{"compound": "orthorhombic ZnZrHf", "space_group": "Fmmm", "method": "DFT (r2SCAN)", "spectral width of the indefinite-permittivity range [eV]": 0.00, "mean imaginary dielectric constant ε₂ due to interband transitions at wavelengths of 800 to 2500 nm": 52}
{"compound": "Ni5CuB2", "space_group": "Immm", "method": "DFT (r2SCAN)", "spectral width of the indefinite-permittivity range [eV]": 0.00, "mean imaginary dielectric constant ε₂ due to interband transitions at wavelengths of 800 to 2500 nm": 43}
{"compound": "hexagonal SnNi2Ca", "space_group": "P63/mmc", "method": "DFT (r2SCAN)", "spectral width of the indefinite-permittivity range [eV]": 0.44, "mean imaginary dielectric constant ε₂ due to interband transitions at wavelengths of 800 to 2500 nm": 8.7}
{"compound": "orthorhombic BePt2Lu", "space_group": "Cmcm", "method": "DFT (r2SCAN)", "spectral width of the indefinite-permittivity range [eV]": 0.00, "mean imaginary dielectric constant ε₂ due to interband transitions at wavelengths of 800 to 2500 nm": 35}
{"compound": "tetragonal Sn4PtRh3Sr2", "space_group": "P-4m2", "method": "DFT (r2SCAN)", "spectral width of the indefinite-permittivity range [eV]": 0.00, "mean imaginary dielectric constant ε₂ due to interband transitions at wavelengths of 800 to 2500 nm": 37}
{"compound": "tetragonal In6CuBa", "space_group": "P4/mmm", "method": "DFT (r2SCAN)", "spectral width of the indefinite-permittivity range [eV]": 0.00, "mean imaginary dielectric constant ε₂ due to interband transitions at wavelengths of 800 to 2500 nm": 40}
{"compound": "Sr2Pd5Cu5", "space_group": "Pmmm", "method": "DFT (r2SCAN)", "spectral width of the indefinite-permittivity range [eV]": 0.00, "mean imaginary dielectric constant ε₂ due to interband transitions at wavelengths of 800 to 2500 nm": 21}
{"compound": "tetragonal Co2CaAs2", "space_group": "I4/mmm", "method": "DFT (r2SCAN)", "spectral width of the indefinite-permittivity range [eV]": 0.00, "mean imaginary dielectric constant ε₂ due to interband transitions at wavelengths of 800 to 2500 nm": 19}